First-principles data

ωB97M(2) with measured sublimation enthalpies gives the reaction Ru(EtCp)2(g) + 14 O2(g) → Ru(s) + 14 CO2(g) + 9 H2(g) (remark: the same calculation in ωB97M-V missed its lab check) a reaction enthalpy at 298 K of -56.67 eV.